Calculated properties

When a sheet of NbS4Sn is calculated with r2SCAN (remark: doubtful: the cell and its end members may not have kept one structure), the energy of mixing from SnS2 and NbS2 as such sheets is 64.52 meV/atom.

When a sheet of Nb3S8Sn is calculated with PBE (remark: doubtful: the cell and its end members may not have kept one structure), the energy of mixing from SnS2 and NbS2 as such sheets is 63.71 meV/atom.